Calculated properties

GaAs0.3125Sb0.6875/In0.3125Al0.6875As on In0.25Ga0.75As(001) / HSE06 + SOC / conduction-band edge of In0.3125Al0.6875As above that of GaAs0.3125Sb0.6875: 0.115 eV / valence-band edge of GaAs0.3125Sb0.6875 above that of In0.3125Al0.6875As: 1.06 eV / computed band gap of GaAs0.3125Sb0.6875: 0.727 eV / computed band gap of In0.3125Al0.6875As: 1.90 eV
In0.25Ga0.75As/Al0.625Ga0.375As on In0.25Ga0.75As(001) / HSE06 + SOC / conduction-band edge of Al0.625Ga0.375As above that of In0.25Ga0.75As: 0.622 eV / valence-band edge of In0.25Ga0.75As above that of Al0.625Ga0.375As: 0.299 eV / computed band gap of In0.25Ga0.75As: 0.883 eV / computed band gap of Al0.625Ga0.375As: 1.80 eV
In0.375Ga0.625As0.3125P0.6875/In0.5Ga0.5As0.1875P0.8125 on GaAs(001) / HSE06 + SOC / conduction-band edge of In0.5Ga0.5As0.1875P0.8125 above that of In0.375Ga0.625As0.3125P0.6875: 0.0175 eV / valence-band edge of In0.375Ga0.625As0.3125P0.6875 above that of In0.5Ga0.5As0.1875P0.8125: 0.0658 eV / computed band gap of In0.375Ga0.625As0.3125P0.6875: 1.61 eV / computed band gap of In0.5Ga0.5As0.1875P0.8125: 1.69 eV
InGaAs (In content 31.25%)/In0.375Al0.5625Ga0.0625As on In0.25Al0.75As(001) / HSE06 + SOC / conduction-band edge of In0.375Al0.5625Ga0.0625As above that of In0.3125Ga0.6875As: 0.544 eV / valence-band edge of In0.3125Ga0.6875As above that of In0.375Al0.5625Ga0.0625As: 0.283 eV / computed band gap of In0.3125Ga0.6875As: 0.801 eV / computed band gap of In0.375Al0.5625Ga0.0625As: 1.63 eV
SiGe (Ge content 71.875%)/silicon on Si0.875Ge0.125(110) / HSE06 + SOC / conduction-band edge of Si above that of Si0.28125Ge0.71875: -0.213 eV / valence-band edge of Si0.28125Ge0.71875 above that of Si: 0.717 eV / computed band gap of Si0.28125Ge0.71875: 0.585 eV / computed band gap of Si: 1.09 eV
In0.25Ga0.75As0.0625Sb0.9375/AlAs0.1875Sb0.8125 on GaSb(001) / HSE06 + SOC / conduction-band edge of AlAs0.1875Sb0.8125 above that of In0.25Ga0.75As0.0625Sb0.9375: 0.509 eV / valence-band edge of In0.25Ga0.75As0.0625Sb0.9375 above that of AlAs0.1875Sb0.8125: 0.586 eV / computed band gap of In0.25Ga0.75As0.0625Sb0.9375: 0.345 eV / computed band gap of AlAs0.1875Sb0.8125: 1.44 eV
Al0.625Ga0.375N/Al0.5625Ga0.4375N on GaN(0001) / HSE06 + SOC / conduction-band edge of Al0.5625Ga0.4375N above that of Al0.625Ga0.375N: -0.0977 eV / computed band gap of Al0.625Ga0.375N: 4.31 eV / computed band gap of Al0.5625Ga0.4375N: 4.22 eV
β-Ga2O3/β-Al0.25Ga1.75O3 on β-AlGaO3(010) / a dielectric-dependent hybrid + SOC / conduction-band edge of β-Al0.25Ga1.75O3 above that of β-Ga2O3: 0.248 eV / computed band gap of β-Ga2O3: 5.23 eV / computed band gap of β-Al0.25Ga1.75O3: 5.47 eV
In0.4375Ga0.5625As/In0.5Ga0.5As0.125P0.875 on GaAs(001) / HSE06 + SOC / conduction-band edge of In0.5Ga0.5As0.125P0.875 above that of In0.4375Ga0.5625As: 0.471 eV / valence-band edge of In0.4375Ga0.5625As above that of In0.5Ga0.5As0.125P0.875: 0.528 eV / computed band gap of In0.4375Ga0.5625As: 0.784 eV / computed band gap of In0.5Ga0.5As0.125P0.875: 1.78 eV
In0.3125Ga0.6875As0.375Sb0.625/In0.25Al0.5625Ga0.1875As0.5Sb0.5 on InAs(001) / HSE06 + SOC / conduction-band edge of In0.25Al0.5625Ga0.1875As0.5Sb0.5 above that of In0.3125Ga0.6875As0.375Sb0.625: 0.488 eV / valence-band edge of In0.3125Ga0.6875As0.375Sb0.625 above that of In0.25Al0.5625Ga0.1875As0.5Sb0.5: 0.323 eV / computed band gap of In0.3125Ga0.6875As0.375Sb0.625: 0.308 eV / computed band gap of In0.25Al0.5625Ga0.1875As0.5Sb0.5: 1.12 eV
indium arsenide/gallium antimonide on GaSb(001) / HSE06 + SOC / conduction-band edge of GaSb above that of InAs: 0.881 eV / valence-band edge of InAs above that of GaSb: -0.555 eV / computed band gap of InAs: 0.263 eV / computed band gap of GaSb: 0.589 eV; vs lab value: the interface of GaSb with InAs: conduction band offset 0.88 eV (in size), valence band offset 0.51 eV (GaSb's edge is the higher, (001) face)
InGaAs (In content 75%)/InAlAs (In content 75%) on In0.625Al0.375As(001) / HSE06 + SOC / conduction-band edge of In0.75Al0.25As above that of In0.75Ga0.25As: 0.311 eV / valence-band edge of In0.75Ga0.25As above that of In0.75Al0.25As: 0.121 eV / computed band gap of In0.75Ga0.25As: 0.435 eV / computed band gap of In0.75Al0.25As: 0.866 eV
silver niobate/barium stannate on PrScO3(001) / a dielectric-dependent hybrid + SOC (remark: this method failed a lab check: barrier for electrons) / conduction-band edge of BaSnO3 above that of AgNbO3: 0.0630 eV
PbTiO3/NaTa0.25Sb0.75O3 on NaNbO3(001) / a dielectric-dependent hybrid + SOC (remark: this method failed a lab check: barrier for electrons) / conduction-band edge of NaTa0.25Sb0.75O3 above that of PbTiO3: 0.150 eV
Y0.5Bi0.5ScO3/Sr0.5Pb0.5Hf0.5Ti0.5O3 on SrTiO3(001) / a dielectric-dependent hybrid + SOC (remark: this method failed a lab check: barrier for electrons) / conduction-band edge of Sr0.5Pb0.5Hf0.5Ti0.5O3 above that of Y0.5Bi0.5ScO3: -1.08 eV
In0.1875Ga0.8125As0.5625P0.4375/In0.5Al0.5P on GaAs(001) / HSE06 + SOC / conduction-band edge of In0.5Al0.5P above that of In0.1875Ga0.8125As0.5625P0.4375: 0.0857 eV / valence-band edge of In0.1875Ga0.8125As0.5625P0.4375 above that of In0.5Al0.5P: 0.591 eV / computed band gap of In0.1875Ga0.8125As0.5625P0.4375: 1.52 eV / computed band gap of In0.5Al0.5P: 2.20 eV